Ca solute atom at an In lattice site near the I1 SF on (0001) of indium nitride (space group P6$_{3}$mc, #186) (net charge -1 e) was studied in DFT-r2SCAN, where its Bader charge of Ca (on the site nearest the fault plane) equals 1.47 e, its distance from Ca to its nearest atom (on the site nearest the fault plane) equals 2.3 Å, its Bader charge of Ca (far from the fault) equals 1.47 e and its distance from Ca to its nearest atom (far from the fault) equals 2.298 Å.
Within DFT-r2SCAN, an extra Ca atom in methyl-doped organosilicate glass (SiCOH) at one CH3 to three Si (q = +2, cell-to-cell mean) (remark: the glass is a bond-switching model) is found to have a Bader charge of Ca (at the transition state of migration) of 1.73 e, a net spin moment (at the transition state of migration) of 0 μB, a distance from Ca to its nearest atom (at the transition state of migration) of 2.35 Å and a strain energy of the glass (at the transition state of migration) of 1.58 eV.
Within r2SCAN+rVV10, one calcium atom on an unsupported, defect-free monolayer of 1H-WSe$_{2}$ (at its landing site) is found to have a Bader charge of Ca of 0.99 e and a shortest Ca-Se distance of 2.90 Å.
Within DFT-r2SCAN, a single Ca atom inserted into an amorphous SiCN:H network with 39 at.% H (total cell charge +1, mean over cells of the lowest-energy site) (remark: the glass is a bond-switching model; charge or spin leaves the guest in some cells) is found to have a Bader charge of Ca of 1.45 e and a net spin moment of 1 μB.
Ca on Zn's site at the intrinsic stacking fault on (111) in ZnSe (space group F-43m) (charge 0) was studied in DFT-r2SCAN, where its Bader charge of Ca (on the site nearest the fault plane) equals 1.48 e, its distance from Ca to its nearest atom (on the site nearest the fault plane) equals 2.744 Å, its Bader charge of Ca (far from the fault) equals 1.48 e, its distance from Ca to its nearest atom (far from the fault) equals 2.742 Å and its relaxation volume (far from the fault) equals 20.9 Å³.
Ca_Rh at the (111) intrinsic stacking fault in rhodium (space group Fm$\bar{3}$m, #225) was studied in DFT-r2SCAN, where its Bader charge of Ca (on the site nearest the fault plane) equals 1.19 e, its distance from Ca to its nearest atom (on the site nearest the fault plane) equals 2.747 Å, its Bader charge of Ca (far from the fault) equals 1.20 e, its distance from Ca to its nearest atom (far from the fault) equals 2.741 Å and its relaxation volume (far from the fault) equals 7.4 Å³.
A defect pair of a Ca-site vacancy and a F-site vacancy ($\mathrm{V_{Ca}}$–$\mathrm{V_{F}}$) in alpha-calcium fluoride (charge -1, atom: Ca with 8 F at 2.25 to 2.42 Å, 3.8 Å from the defect) was studied in DFT-r2SCAN, where its Bader charge of Ca (ground state) equals 1.69 e and its change in the Bader charge of Ca (from the perfect crystal) equals 0.00 e.
one calcium atom on an unsupported, defect-free monolayer of 1H-TaS$_{2}$ (at its landing site) was studied in rev-vdW-DF2, where its Bader charge of Ca equals 1.46 e, its Hirshfeld moment of Ca equals 0.00 μB, its net spin moment equals 0 μB and its shortest Ca-S distance equals 2.57 Å.